Computed values

| Crystal | Space group | Functional | Result |
|---|---|---|---|
| cubic Ra₂MgPuO₆ | Fm3̄m | DFT-HSE06 | computed E_g 2.7 eV |
| tetragonal Sr₂Pd₄In₃Bi | P4̄m2 | DFT-r2SCAN | ε_2 at 3 eV excluding the intraband (Drude) term 5.4; ε_2 at 5 eV excluding the intraband (Drude) term 5.5 |
| tetragonal EuRhAl₄Si₂ | P4/mmm | DFT-r2SCAN | CIELAB lightness 77; colour parameter a* 0.00; b* coordinate in CIELAB colour space 1; CIELAB chroma 1 |
| orthorhombic KSrNb₂O₆F | Immm | DFT-r2SCAN | effective electron mass in the b direction 0.39 m_e; effective electron mass in the a direction 0.39 m_e |